At the r2SCAN meta-GGA level, PdKF₆ (space group No. 166) shows a slope of ln(magnetic moment) vs. ln(volume) of -0.01 and a bulk modulus −V(∂P/∂V) of 24.7 GPa.
At the r2SCAN meta-GGA level, Ti₂CaSb₂O (space group No. 123) shows a slope of ln(magnetic moment) vs. ln(volume) of 1.68 and a bulk modulus −V(∂P/∂V) of 65.3 GPa.
At the r2SCAN meta-GGA level, Ca2PdInO6 (space group P21/c) shows a slope of ln(magnetic moment) vs. ln(volume) of 0.46 and a bulk modulus −V(∂P/∂V) of 154 GPa.
At the r2SCAN meta-GGA level, Pt₆NiLa₂B (space group No. 166) shows a slope of ln(magnetic moment) vs. ln(volume) of 1.85 and a bulk modulus −V(∂P/∂V) of 155 GPa.
According to r2SCAN meta-GGA, Nb5Mo4Fe (space group P4/mmm) has a slope of ln(magnetic moment) vs. ln(volume) of 2.99 and a bulk modulus −V(∂P/∂V) of 209 GPa.
According to r2SCAN meta-GGA, Ba3HfRu2O9 (space group P63/mmc) has a slope of ln(magnetic moment) vs. ln(volume) of 0.42 and a bulk modulus −V(∂P/∂V) of 146 GPa.
At the r2SCAN meta-GGA level, Ni₆Y₁₂Sb (space group No. 204) shows a slope of ln(magnetic moment) vs. ln(volume) of 10.8 and a bulk modulus −V(∂P/∂V) of 59.4 GPa.
According to r2SCAN meta-GGA, In₂Mg₃Sr₂ (space group No. 12) has a slope of ln(magnetic moment) vs. ln(volume) of 0.00 and a bulk modulus −V(∂P/∂V) of 32.3 GPa.
At the r2SCAN meta-GGA level, Yb4Rh7As6 (space group Im-3m) shows a slope of ln(magnetic moment) vs. ln(volume) of -0.40 and a bulk modulus −V(∂P/∂V) of 137 GPa.
At the r2SCAN meta-GGA level, Fe₂LaGe₂ (space group No. 139) shows a slope of ln(magnetic moment) vs. ln(volume) of 0.56 and a bulk modulus −V(∂P/∂V) of 100 GPa.
According to r2SCAN meta-GGA, PtCe (space group No. 63) has a slope of ln(magnetic moment) vs. ln(volume) of 1.45 and a bulk modulus −V(∂P/∂V) of 84.4 GPa.
According to r2SCAN meta-GGA, Pt₉VSc₂ (space group No. 123) has a slope of ln(magnetic moment) vs. ln(volume) of 2.17 and a bulk modulus −V(∂P/∂V) of 230 GPa.